{"compound": "CsKAgBiI2Br4", "space_group": "I-4m2", "method": "PBEsol+D3", "remark": "doubtful: it includes the strain energy of another functional's geometry", "CsKAgBiBr6–CsKAgBiI6 mixing energy (F-43m endmembers as reference) [meV per atom]": 9.525}